Simulation summary

We ran HSE06 hybrid DFT on a defect pair of a substitutional Be impurity at the Ga site and a substitutional Mn impurity at the Ga site in gallium nitride (GaN) (charge +1, spin 1, about Cs symmetry, nucleus: Ga with 4 N at 1.92 to 2.02 Å, 3.16 Å from the atom with the most spin, mean of 2 alike) and found that its CQ(⁶⁹Ga) is 26.3 MHz, its asymmetry parameter η is 0.20, its spin density integrated over the atom's Voronoi cell is 0.010 electrons, its Ns↑ − Ns↓ in the atom's PAW sphere is 0.004 electrons, its p-projected spin magnetization within the atom's PAW sphere is 0.007 electrons and its d-orbital spin population in the atom's PAW sphere is -0.001 electrons.
When a defect pair of a substitutional Mg impurity at the Ga site and a substitutional Zn impurity at the Ga site in beta-gallium oxide [C2/m, No. 12] (charge -1, spin 1/2, on the Ga site with 4 O at a mean 1.84 Å and the Ga site with 6 O at a mean 2.00 Å, about C1 symmetry, nucleus: Ga with 4 O at 1.83 to 1.86 Å, 3.3 Å from the atom with the most spin) is calculated with DD-PBE0 on HSE06 geometries, the CQ(⁶⁹Ga) is -18.4 MHz and the spin density integrated over the atom's Voronoi cell is -0.002 electrons.